{"compound": "triclinic CdFeCl₁₄", "space_group": "No. 1", "method": "r²SCAN+rVV10", "formation energy [eV/atom]": -0.58}
{"compound": "orthorhombic Mn₆Co₅Ru", "space_group": "No. 71", "method": "DFT-r2SCAN", "formation energy [eV/atom]": -0.10}
{"compound": "LaYRh4Si4", "space_group": "P4/mmm", "method": "DFT-r2SCAN", "formation energy [eV/atom]": -1.16}
{"compound": "tetragonal KLiMnI₄", "space_group": "No. 82", "method": "r²SCAN+U+rVV10", "formation energy [eV/atom]": -1.18}